Simulation summary

HSE06-D3//r2SCAN+rVV10 predicts that EtSH adsorbed on α-cristobalite SiO2(101) with 4.9 OCH3 per nm² (coverage 0.61 per nm², reacted: split into C3H8S (with CH3 from the surface, unbound) and H (on O), 1 S-H bond opened) (remark: not checked against measurements; other products may be lower) has a ΔE_ads, reactive, from the gas phase (exothermic < 0) of -1.13 eV. DFT (PBEsol) gives diffusion of Au along the fcc Rh Σ5 (210)[001] symmetric tilt GB (remark: the same calculation in r2SCAN missed its lab check) a relative energy of substitutional Au, referenced to the most stable Au state there of 0.00 eV, a relative energy of the substitutional Au–vacancy pair on Rh sites, referenced to the most stable Au state there of 1.10 eV and a ΔE of the Au interstitial or interstitialcy vs. the most stable Au configuration there of 1.27 eV. r2SCAN ΔSCF gives the C_O-S_O associate in monoclinic HfO2 [P2_1/c] (charge +2, on the O site with 3 Hf at 2.04 to 2.14 Å, atom: Hf with 5 O at 2.06 to 2.36 Å, 1 C at 2.16 Å and 1 S at 2.41 Å, 2.2 Å from the defect) (remark: such values missed their lab check, which had only other elements; the frozen core may make Hf's shifts 10 to 20% too large) a ΔEB(Hf 4f) relative to the perfect crystal of -0.45 eV, an initial-state contribution to the Hf 4f core-level shift relative to the perfect crystal of -0.18 eV and a final-state relaxation contribution to the Hf 4f BE shift from the perfect-lattice value of -0.27 eV. PBEsol on HSE06 geometries predicts that the Bi_Si-Se_Si associate in diamond cubic Si [Fd-3m] (charge 0, spin 1/2, about C3v symmetry, nucleus: Si with 4 Si at 2.34 to 2.36 Å, 5.79 Å from the atom with the most spin, mean of 3 alike) (remark: probably depends on the cell's size) has a Voronoi spin population of the atom of 0.006 electrons. HISS predicts that a regular Si–Si bond with an extra F near the interface of SiO2 on Si0.25Ge0.75(001) at its own relaxed lattice constant (at a depth of 0.7 Å in the Si0.25Ge0.75 from interface 2) (remark: one site in one model; a metastable level in HSE06; the same calculation in HSE06 missed its lab check) has a thermodynamic charge-state transition energy (+1/0) from the valence band top of Si0.25Ge0.75 of 0.60 eV. r2SCAN meta-GGA gives MgAl2O4 [Fd-3m] (spinel structure, in tension along [110], other stresses relaxed) (remark: not checked against measurements; approximate; only a few wavevectors were tested) a true stress at the onset of the first instability (soft phonon mode) of 24.9 GPa and a critical engineering tensile strain εc for the first lattice instability of 15.6 %. RPBE//rev-vdW-DF2 predicts that SiH4 adsorbed on Si-terminated MnP-type RhSi(011) (axes b < a < c) precovered with 4.4 CH2CHCH2 per nm² (1.58 nm² cell) (remark: the same calculation in rev-vdW-DF2 missed its lab check on clean surfaces; it binds differently on the clean surface) has a change in adsorption energy relative to the clean surface (positive = weaker binding) of -0.07 eV. HSE06 ΔSCF on r2SCAN geometries predicts that an In atom (with a share of the trapped electrons; neighbours O at 2.09, 2.19, 2.27 and 2.56 Å; nearest metal In at 3.20 Å; 1.71 Å from the defect) at an O vacancy with one H 3.4 Å away (charge -1; as H on metal; the missing O was bonded to 3 In and 1 Zn; the metals nearest to the vacant site are In at 1.7 Å, In at 2.0 Å, In at 2.4 Å, In at 2.5 Å and Zn at 3.7 Å) in amorphous In-Zn oxide (In:Zn = 5:1) (remark: not checked against measurements; a learned potential made the glass; the structure isn't a minimum in HSE06; it may ionize in a larger cell; metals trap two of the electrons, and in HSE06 such forms are almost never as stable as charge +1; without the cell's charged background, about 0.2 eV higher per unit of positive charge) has an In 3d BE shift vs. mean In BE of the defect-free film of -0.39 eV.